Calculated properties

SiMe3(OMe) adsorbed on amorphous SiO2 with 4.1 Si-CH3 per nm², coverage 0.69 per nm², intact by RPBE-D3//r2SCAN+rVV10 (remark: not checked against measurements; one small patch, and a learned potential made the glass) -> adsorption energy (negative if bound) -0.55 eV